CH10Cl3MnNO2 (P21/c); HSE06 hybrid DFT; sizes of the largest moments within atomic spheres (Mn): 4.29 μB